We ran GGA-PBEsol on In₆P₃SbAs₂ (Cm, #8) and found that its energy of formation is -0.15 eV/atom.

When WRuIrCo (Pmmm, #47) is calculated with mBEEF, the energy of formation is -0.15 eV/atom.

We ran GGA-PBEsol on Sn2GeC5 (P3m1) and found that its energy of formation is 1.16 eV/atom.

When NaLiCdO₂ (P3m1, #156) is calculated with GGA-PBEsol, the energy of formation is -1.37 eV/atom.

When AlZn₂SbSO₅ (P1, #1) is calculated with r²SCAN+D3(BJ) (remark: doubtful: it includes the strain energy of another functional's geometry), the energy of formation is -1.72 eV/atom.

When BSiPN₄ (R3, #146) is calculated with PET-MAD-S 1.6+D3(BJ) (machine-learned potential), the energy of formation is -1.01 eV/atom.

When HfPtAgCu (I-4m2) is calculated with LDA (remark: doubtful: it includes the strain energy of another functional's geometry), the energy of formation is -0.43 eV/atom.

As measured, BiAsO4 (phase not stated) has a formation enthalpy of -795.21 kJ/mol (298.15 K). When BiAsO₄ (Pbcn, #60) is calculated with r²SCAN, the energy of formation is -1.42 eV/atom.

When Ta₄ZnAlN₂ (P6̄m2, #187) is calculated with PET-OMat-S (machine-learned potential), the energy of formation is -0.58 eV/atom.

We ran vdW-DF2 on CoBiS4 (C2/m) and found that its energy of formation is -0.29 eV/atom.

We ran MS2 on BaPdTe (F4̄3m, #216) (remark: doubtful: it includes the strain energy of another functional's geometry) and found that its energy of formation is -0.97 eV/atom.

When TaAuPtNi (I4̄m2, #119) is calculated with LDA (remark: doubtful: it includes the strain energy of another functional's geometry), the energy of formation is -0.33 eV/atom.

When Hf₂PdIn (P4/mmm, #123) is calculated with PET-OMat-S (machine-learned potential), the energy of formation is -0.38 eV/atom.

When ordered Ga₀.₅Al₀.₅P₀.₂₅As₀.₇₅ (R3m, #160) is calculated with SevenNet-0 (machine-learned potential), the energy of formation is -0.44 eV/atom.

We ran rev-vdW-DF2 on ordered TaGe₀.₂₅Sn₀.₇₅ (P4̄3m, #215) and found that its energy of formation is 1.52 eV/atom.

We ran LDA on SiCO₄ (P1, #1) (remark: doubtful: it includes the strain energy of another functional's geometry) and found that its energy of formation is -2.07 eV/atom.

When VNi₅ (C2/m, #12) is calculated with HSE, the energy of formation is 0.00 eV/atom.

When Ta₅Rh (P4/mmm, #123) is calculated with PET-OMat-S (machine-learned potential), the energy of formation is -0.19 eV/atom.

We ran BEEF-vdW on In₂Ga₃N₄Sb (R3m, #160) and found that its energy of formation is 0.04 eV/atom.

We ran r²SCAN+D3(BJ)-ATM on BiSc3S2Te4 (R3m) and found that its energy of formation is -1.26 eV/atom.

When Ti2NbC (C2/m) is calculated with r²SCAN, the energy of formation is -0.52 eV/atom.

When BeZn₃STe₃ (R3m, #160) is calculated with r²SCAN+SOC, the energy of formation is -0.58 eV/atom.

When Pd₃B (P6₃22, #182) is calculated with SCAN, the energy of formation is -0.29 eV/atom.

We ran r²SCAN on Al₂B₃P₄Sb (R3m, #160) and found that its energy of formation is -0.19 eV/atom.